| crystal | case | theory | remark | isotropic component of the ¹⁷⁷Hf hyperfine tensor [MHz] | ¹⁷⁷Hf anisotropic hyperfine parameter b (A∥ = a + 2b) [MHz] |
|---|---|---|---|---|---|
| monoclinic hafnium oxide | tin–indium complex (SnHf–InHf), charge 0, spin 1/2, about C1 symmetry, nucleus: Hf with 7 O at 2.03 to 2.21 Å, 2.14 Å from the atom with the most spin | PBEsol on HSE06 geometries | a lower, rearranged state exists; the isotropic part lacks core polarization | -12.8 | -0.39 |